With r²SCAN+rVV10, we obtain for Ba$_{3}$CaSe$_{4}$ (Cmmm, orthorhombic) (at T = 300 K) a cubic forces at classical thermal displacements percent of harmonic of 19, a four phonon percent of heat carrying phonons scattering of 11 and a tunnelling percent of conductivity of 4.

Calculations on MgBeSn$_{2}$P$_{4}$ (I$\bar{4}$, tetragonal) (at T = 300 K) with DFT-r2SCAN yield a cubic forces at classical thermal displacements percent of harmonic of 17, a four phonon percent of heat carrying phonons scattering of 6 and a tunnelling percent of conductivity of 0.00.

With r²SCAN+U, we obtain for CaFe2O4 (Pnma) (at 300 K) a cubic forces at classical thermal displacements percent of harmonic of 15, a four phonon percent of heat carrying phonons scattering of 5 and a tunnelling percent of conductivity of 9.

With r²SCAN+U, we obtain for Ba$_{3}$FeRhO$_{6}$ (R$\bar{3}$c, rhombohedral) (at T = 600 K) a cubic forces at classical thermal displacements percent of harmonic of 22, a four phonon percent of heat carrying phonons scattering of 9 and a tunnelling percent of conductivity of 21.

With DFT-r2SCAN, we obtain for La$_{2}$O$_{2}$(CN$_{2}$) (P$\bar{3}$m1, trigonal) (at T = 300 K) a cubic forces at classical thermal displacements percent of harmonic of 16, a four phonon percent of heat carrying phonons scattering of 23 and a tunnelling percent of conductivity of 5.

With DFT-r2SCAN, we obtain for NaPr$_{2}$OsO$_{6}$ (P2$_{1}$/c, monoclinic) (at T = 600 K) a cubic forces at classical thermal displacements percent of harmonic of 23, a four phonon percent of heat carrying phonons scattering of 11 and a tunnelling percent of conductivity of 22.

Calculations on Gd$_{3}$FeAlS$_{7}$ (P6$_{3}$, hexagonal) (at T = 300 K) with DFT-r2SCAN yield a cubic forces at classical thermal displacements percent of harmonic of 19, a four phonon percent of heat carrying phonons scattering of 19 and a tunnelling percent of conductivity of 40.

With DFT-r2SCAN, we obtain for ZnGaAsS (R3m, rhombohedral) (at T = 300 K) a cubic forces at classical thermal displacements percent of harmonic of 17, a four phonon percent of heat carrying phonons scattering of 10 and a tunnelling percent of conductivity of 1.

With r²SCAN+rVV10, we obtain for SnB$_{2}$O$_{3}$F$_{2}$ (P31m, trigonal) (at T = 600 K) a cubic forces at classical thermal displacements percent of harmonic of 17, a four phonon percent of heat carrying phonons scattering of 11 and a tunnelling percent of conductivity of 8.

With DFT-r2SCAN, we obtain for SrPdTeO$_{6}$ (P312, trigonal) (at T = 300 K) a cubic forces at classical thermal displacements percent of harmonic of 14, a four phonon percent of heat carrying phonons scattering of 5 and a tunnelling percent of conductivity of 1.

With r²SCAN+U, we obtain for perovskite ErFeO$_{3}$ (at T = 600 K) a cubic forces at classical thermal displacements percent of harmonic of 20, a four phonon percent of heat carrying phonons scattering of 18 and a tunnelling percent of conductivity of 25.

Calculations on Ba3Zn3(TeO6)(PO4)2 (P321) (at 300 K) with DFT-r2SCAN yield a cubic forces at classical thermal displacements percent of harmonic of 14, a four phonon percent of heat carrying phonons scattering of 14 and a tunnelling percent of conductivity of 22.

Calculations on CuPdF$_{4}$ (P2$_{1}$/c, monoclinic) (at T = 300 K) with r²SCAN+rVV10 yield a cubic forces at classical thermal displacements percent of harmonic of 20, a four phonon percent of heat carrying phonons scattering of 16 and a tunnelling percent of conductivity of 10.

Calculations on CuIn2PS2 (I-4m2) (at 300 K) with DFT-r2SCAN yield a cubic forces at classical thermal displacements percent of harmonic of 21, a four phonon percent of heat carrying phonons scattering of 20 and a tunnelling percent of conductivity of 1.

Calculations on BaCa2P2 (P-3m1) (at 600 K) with r²SCAN+rVV10 yield a cubic forces at classical thermal displacements percent of harmonic of 26, a four phonon percent of heat carrying phonons scattering of 13 and a tunnelling percent of conductivity of 7.

Calculations on CsSmCdSe$_{3}$ (Cmcm, orthorhombic) (at T = 300 K) with r²SCAN+rVV10 yield a cubic forces at classical thermal displacements percent of harmonic of 21, a four phonon percent of heat carrying phonons scattering of 16 and a tunnelling percent of conductivity of 7.